First-principles data

Task: estimate the r²SCAN+SOC result for holes in rhombohedral CdSnF6 [R-3].
Answer: peak thermoelectric power factor per relaxation time at 300 K 35 ×10¹⁰ W/(m K² s), peak thermoelectric power factor per relaxation time at 600 K 36 ×10¹⁰ W/(m K² s) and peak thermoelectric power factor per relaxation time at 900 K 32 ×10¹⁰ W/(m K² s)

Q: What does DFT-r2SCAN give for V5Se4 [C2/m]?
A: The square root of the per-axis mean-square displacement (MSD) of V at 0 K is 0.043 angstrom and the square root of the per-axis mean-square displacement (MSD) of Se at 0 K is 0.039 angstrom.